hexagonal Ga5IrSc3 (space group No. 189); PET-MAD-S 1.6 (machine-learned potential); mean atomic volume 17.3 Å3/atom
MgRh2In (space group Cmcm); r²SCAN; mean atomic volume 15.6 Å3/atom
HfFeIr2Ni2Ga2 (space group P-4m2); GGA-PBEsol; mean atomic volume 13.4 Å3/atom
monoclinic GaAlSSe2 (space group No. 9); r²SCAN; mean atomic volume 24.3 Å3/atom